Formula & Case & Functional & Remark & Result \\
\hline
am-HfO$_2$ with a surface F concentration of 6.7 at./nm² & surface Hf atom (bonded to 4 O and 2 F, and to F of the adsorbate; 3.2 Å below the adsorbate-free surface's top heavy atom) beside intact adsorbed SiF4, coverage = 0.84/nm2 & HSE06 ΔSCF on r²SCAN+rVV10 geometries & its lab check passed, but had no case like this; one small patch, and a learned potential made the glass; the surface is metastable, as it has a lower form; its calibration, in a metal, may not carry over; a bond of the surface opens; less sure for a transition metal in a compound & binding energy E$_b$ of the hafnium 4f7/2 level with respect to the vacuum level of the surface without adsorbates (calibrated to one measured line) 22.93 eV \\
B on Si's site with added H near the interface of nitrided SiO2 on 4H-SiC(11-20) & 1.9 Å into the 4H-SiC from interface 1 & DFT (r2SCAN) & one site in one model; shallow levels aren't counted & equilibrium defect charge for any Fermi-level position in the band gap of 4H-SiC 0.00 e \\
Hf$_{0.5}$Zr$_{0.5}$O$_2$:Sr (6.25 cat%) in the monoclinic P21/c phase with compensating V_O on 3.12% of sites & in-plane cell vectors of the polar phase's (111) plane scaled by 0% biaxial strain, own orientation of lowest energy, one special quasi-random Hf$_{15}$Zr$_{15}$Sr$_2$O$_{62}$ cell & HSE06 on r²SCAN+rVV10 geometries & not checked against measurements; the monoclinic phase is strongly distorted & highest occupied level relative to that of the polar Pca2_1 film, aligned at the anions -0.03 eV; anion-aligned conduction band edge, with the polar Pca21 film's conduction band edge as zero 0.04 eV \\
metal-insulator-metal stack (amorphous Al$_2$O$_3$, W(110) electrodes, O excess of 6.2 atoms/nm²) & W atom (bonded to 2 O at 2.02 to 2.10 Å and 7 W at 2.67 to 3.20 Å; bonded to the added O; in the electrode's outer plane) at interstitial O (1.3 Å outside the electrode's outer plane) in a stack & LAK ΔSCF on r²SCAN geometries & atoms' shifts narrowly missed their lab check; one small model of the interface; the stack has a lower, rebuilt form & defect-induced shift in the W 4f binding energy of the same atom 0.60 eV \\
free-standing (010) slab of antipolar orthorhombic (Pbca) Hf$_{0.5}$Zr$_{0.5}$O$_2$ with 5 cation layers & hkl relative to a 10.0 Å × 5.2 Å × 5.1 Å cell, alternating Hf and Zr cation planes, unpassivated & r²SCAN on r²SCAN+rVV10 geometries & not checked against measurements; it may have no barrier to the lower form; only metastable & specific surface energy (mean of both faces) 1.82 J m-2; total energy relative to the bulk m-phase (P21/c) 617.4 meV per cation; absolute difference in E$_{vac}$ between the top and bottom surfaces 0.88 eV \\
amorphous oxide of In and Zn in the atomic ratio 1:1 & O atom (bonded to 2 In and 2 Zn at 1.93 to 2.27 Å), defect-free, melt-quenched sample 7 & r²SCAN with semicore states & such values missed their lab check; a learned potential made the glass & ¹⁷O NMR quadrupolar coupling parameter C_Q 2.58 MHz \\
W_Al substitutional defect at the Al$_3$Sc(111)/Ru(0001) coincidence-lattice interface & solute coverage 1 atom per 0.87 nm², 3:13 coincidence cell, 16.1° rotation, Ru strained 2.7% and 2.7% & RPBE & not checked against measurements; an idealized interface, with no sites tried inside the Ru & energy of the solute at its most stable segregation site minus that on a substitutional site in bulk Al$_3$Sc -0.12 eV \\
AlN(10-10), with one OH on each top Al and one H on each top N & etch step *Al + *OH + HI(g) → *Al-I + H2O(g) (HI turning OH into H2O), 0.93 nm² cell & RPBE//r²SCAN+rVV10 & not checked against measurements; the surface is metastable, as it has a lower form & relative energy of the separated products (separated reactants = 0) 0.15 eV; ΔE$_r$ for the most favorable site identified (isolated reactants → isolated products) 0.15 eV \\
bilayer of a-Al$_2$O$_3$ on top of a-SiO$_2$ & O vacancy (charge 0; 2.6 Å into the amorphous Al2O3 from the interface; nearest its centre are Al at 1.5 Å, Al at 1.7 Å and O at 2.2 Å) in a stack & PBEsol on HSE06 geometries & atoms' shifts narrowly missed their lab check; one small model of the interface & initial-state contribution to the defect-induced O 1s binding-energy shift of an atom 2.8 Å from the defect's center -0.22 eV; defect-induced O 1s BE shift without final-state effects (one atom 2.9 Å from the defect center, lower signed value of the 2 site types there) -0.26 eV; defect-induced O 1s core-level binding energy shift (initial-state approximation, single atom at 2.9 Å from the defect centre, higher-valued of 2 groups there) -0.13 eV; initial-state contribution to the defect-induced O 1s binding-energy shift of an atom 3.0 Å from the defect's center -0.23 eV; initial-state contribution to the defect-induced Al 2p binding-energy shift of an atom 3.2 Å from the defect's center 0.17 eV; initial-state contribution to the defect-induced O 1s binding-energy shift of an atom 3.2 Å from the defect's center 0.30 eV \\
F-43m AlP containing 3.8×10²⁰ cm⁻³ of Cd_Al defects (1.56% of Al sites) & non-SOC calculation, ordered array of neutral impurities, host at its undoped r2SCAN lattice constants & DFT (r2SCAN) & not checked against measurements; its carriers are neither clearly free nor bound & shift of the conduction band minimum on doping, referenced to the host atomic cores 0.029 eV; unfolded spectral weight of the conduction band minimum 99 %; fraction of the conduction band edge state on cadmium 0.7 % \\
a-In–Ga–Zn–O with cation ratio In:Ga:Zn = 2:3:1 & O atom (bonded to 3 In and 1 Ga; 2.72 Å from the defect) at interstitial H (charge +1; as a hydroxyl; nearest metals Ga at 2.5 Å, Zn at 2.6 Å, Zn at 2.8 Å, In at 2.9 Å and In at 2.9 Å) & LAK on r²SCAN geometries & such values missed their lab check; a learned potential made the glass & ¹⁷O NMR quadrupolar coupling parameter C_Q 0.64 MHz \\
(110) surface of MgF$_2$ & ligand transfer F* + BCl3 → Cl* + BFCl2, which hands Cl to a top Mg atom (originally bonded to 5 F; already with 1 Cl in place of as many F), in-plane supercell area: 1.58 nm2 & r²SCAN+rVV10 & - & q$_{TS}$(F) of the reacting atom (Bader) -0.89 e; q$_{TS}$(B) of the reacting atom (Bader) 2.22 e; q$_{TS}$(Cl) of the reacting atom (Bader) -0.77 e \\